GGA-PBE predicts that ordered AlP₀.₇₅As₀.₂₅ in Amm2 has an a of 3.932 Å, a lattice parameter b of 7.865 Å, a unit-cell edge length c of 11.12 Å, a crystal density of 2.663 g/cm3 and an average nearest-neighbor distance ⟨dNN⟩ of 2.395 Å.

HSE predicts that a freestanding sheet of ScAsSe₂Te has a calculated Eg of 1.6 eV.